DFT results

non-SCC DFTB (tight binding) gives O₂Si in Pna2₁ ([001] axis strained by +3%, remaining dimensions unchanged) an energy relative to the unstrained cell of 2.840 meV/atom and a uniaxial stress, positive in tension of 2.211 GPa.
SevenNet-l3i5 (machine-learned potential) predicts that ordered Mg₀.₅Zn₀.₅O in P4̄m2 (+2% (001) biaxial strain, out-of-plane dimension fixed) has an energy relative to the unstrained cell of 7.629 meV/atom and a mean in-plane stress, positive in tension of 4.747 GPa.